DFT results

1. N-doped tetragonal (P42/nmc) Hf$_{0.5}$Zr$_{0.5}$O$_{2}$ with N on 6.25% of anion sites and charge-compensating O vacancies on 3.12% of O sites, relaxed lattice parameters and positions (zero stress), one Hf$_{16}$Zr$_{16}$O$_{58}$N$_{4}$ SQS, no configurational averaging: r2SCAN+rVV10 (remark: the tetragonal cell is distorted, and is tetragonal only on average) density 8.287 g/cm³
2. solid Sn(dmae)2, molecular crystal, space group Aea2, 2 formula units per primitive cell: rev-vdW-DF2 density 1.646 g/cm³, shortest lattice constant 9.988 Å, middle lattice constant 10.136 Å, longest lattice constant 11.755 Å, lowest optical phonon wavenumber at Γ 7 cm-1
3. HfO$_{2}$ (Pca2₁) doped with Si at 6.25% of the cation sublattice, (001) film, equibiaxial strain +1%, one SQS realization, cell contents Hf$_{30}$Si$_{2}$O$_{64}$: r2SCAN+rVV10 (remark: the polar phase is strongly distorted) density 9.971 g/cm³, effective polar phonon frequency 284 cm-1
4. solid Ga(C6H14PSe2)3 (C6H14PSe2 has SMILES CC(C)P(=[Se])([Se-])C(C)C), molecular crystal, space group P21/c, 4 formula units per primitive cell: rev-vdW-DF2 density 1.988 g/cm³, lattice constant along the unique axis 20.671 Å
5. solid Ru(C14H16) (C14H16 has SMILES CC(CCc1ccc[cH-]1)c1ccc[cH-]1), hypothetical molecular crystal, P21/c, primitive cell containing 4 f.u., structure prototype: the Fe analog: rev-vdW-DF2 density 1.739 g/cm³, lattice constant along the unique axis 7.935 Å
6. TiN (space group Fm-3m), randomly placed Si atoms on Ti sites, 5.8 per 100 lattice sites, or 12% of the Ti sites: GGA-PBEsol density 5.39 g/cm³, volume change from the perfect crystal with as many sites (uncertain by 0.5 points or more) -1.5 %
7. solid Ru(C10H18N2P)2(nbd) (C10H18N2P has SMILES CC(C)(C)c1n[n-]c(C(C)(C)C)p1), molecular solid, space group P-1, 2 f.u. per primitive cell, ordered approximation to the disordered crystal: rev-vdW-DF2 density 1.355 g/cm³
8. ZrO$_{2}$ in the tetragonal P42/nmc structure with Ba replacing 6.25% of the cations, charge-balanced by vacancies on 3.12% of the O sites, in-plane lattice fixed to the polar phase's (001) plane at 0% biaxial strain, most stable orientation of this phase, one Zr$_{30}$Ba$_{2}$O$_{62}$ special quasirandom structure: r2SCAN+rVV10 (remark: the tetragonal cell is distorted, and is tetragonal only on average) density 5.974 g/cm³, effective polar phonon frequency 248 cm-1
9. NiSi (space group Pnma), oxygen atoms inserted at random interstitial positions, 3.1 defects per 100 lattice sites: GGA-PBEsol (remark: a cell changed shape, which a film might not allow) density 6.01 g/cm³, volume change from the perfect crystal with as many sites (uncertain by 0.5 points or more) 2.5 %
10. (La,Ti):HfO$_{2}$, tetragonal P42/nmc, 12.5% La plus 6.25% Ti cation-site substitution with compensating vacancies on 3.12% of O sites, relaxed lattice parameters and positions (zero stress), one Hf$_{26}$La$_{4}$Ti$_{2}$O$_{62}$ SQS, no configurational averaging: r2SCAN+rVV10 (remark: the tetragonal cell is distorted, and is tetragonal only on average) density 9.563 g/cm³, effective polar phonon frequency 244 cm-1
11. wurtzite GaN doped with 8.33% Lu on the cation sites, (0001) film, equibiaxial strain -1%, one SQS realization, cell contents Ga$_{44}$Lu$_{4}$N$_{48}$: r2SCAN+rVV10 density 6.660 g/cm³, effective polar phonon frequency (perpendicular to c) 557 cm-1, effective polar phonon frequency (along c) 523 cm-1
12. wurtzite GaN doped with 33.3% Gd on the cation sites, (0001) film, equibiaxial strain +1%, one SQS realization, cell contents Ga$_{32}$Gd$_{16}$N$_{48}$: r2SCAN+rVV10 density 6.911 g/cm³, effective polar phonon frequency (perpendicular to c) 462 cm-1, effective polar phonon frequency (along c) 382 cm-1